Simulation summary

HfTiSe₄ (P2/m, monoclinic), Sb_{Ti} defect, 1/4 substitution / rVV10 / density of states within about 0.4 eV of the Fermi level: 0.300 states/eV per atom
half-Heusler MgCuSb, V_{Mg}⁰ defect, periodic cell with 24 atoms / DFT-LDA / density of states within about 0.4 eV of the Fermi level: 0.229 states/eV per atom
La2Ni4AgP3 (P-4m2), neutral La vacancy, 30-atom cell / HSE06 hybrid DFT / density of states within about 0.4 eV of the Fermi level: 0.388 states/eV per atom
1T-ZrTe2 (P-3m1), Pb substituting for Zr, 1 in 9 / rVV10 / density of states within about 0.4 eV of the Fermi level: 0.393 states/eV per atom